Calculated properties

Calculations on RuO4 adsorbed on a full inhibitor layer of butyltrihydroxysilane (bound by Si(nBu)(OH)3 + NH2* → SiC4H11O3* + NH3; 3.4 per nm²) on amorphous Si3N4 with 4.3 NH2 and 4.3 NH per nm² (1.16 nm² cell, gas at 10 Pa) with transition-state theory on HSE06-D3(BJ)//r²SCAN+rVV10 (remark: not checked against measurements; one patch of a glass that a learned potential made; the slab has a lower form; with estimated vibrations) yield a log10 of the equilibrium fractional coverage by the intact molecule, ignoring reactions (250 °C) of -8.3.
Calculations on an O vacancy with added F near the interface of SiO2 on the polar faces of 4H-SiC (0.9 Å into the amorphous SiO2 from interface 1, the Si face, (0001), of 4H-SiC against SiO2) with HSE06 hybrid DFT (remark: one site in one model; the passivant doesn't stay bonded at the defect; this method missed its lab check) yield a transition level above valence band of 4H-SiC (+1/-1) of 2.79 eV and a transition level above valence band of 4H-SiC (0/-1) of 2.80 eV.